Calculated properties

CCHCH2CC(a) → CCH2CHC(a) + C(a) on the iridium (111) surface by optB88-vdW//rev-vdW-DF2 (remark: the same calculation in rev-vdW-DF2 missed its lab check) -> forward barrier Ea,fwd, referenced to the adsorbed reactant 1.25 eV
dissociation of adsorbed Ti(C6H6)2 into adsorbed Ti(C6H6) and C6H6 on the Al-terminated Al3Ti(110) surface by r²SCAN+rVV10//rev-vdW-DF2 (remark: the same calculation in rev-vdW-DF2 missed its lab check; DFT didn't follow the whole path) -> forward barrier Ea,fwd, referenced to the adsorbed reactant 0.62 eV, transition-state energy relative to the gas-phase reactant -0.17 eV